## PuPd3C in Pm-3m
MS-PBEl results
net magnetization: 1.03 μB/atom

## FeRh2Te4 in P-1
HSE06 results
net magnetization: 0.00 μB/atom

## Mo3Co2Cu3 in R32, in the Mo3Rh2Cu3 lattice
PBEsol results
net magnetization: 0.07 μB/atom

## HfZrTi2V2Ru2 in P-4m2
PBEsol results
net magnetization: 0.00 μB/atom

## CoFeBi2O8 in Cmmm
HSE06 results
net magnetization: 0.41 μB/atom

## Ru2Ir9Co in P4/mmm
r2SCAN results
remark: doubtful
net magnetization: 0.17 μB/atom

## C6H15Cl3CuN2O in Pna2_1
rVV10 results
net magnetization: 0.04 μB/atom

## Co3PtCu4 in P2/m
PBEsol results
net magnetization: 0.61 μB/atom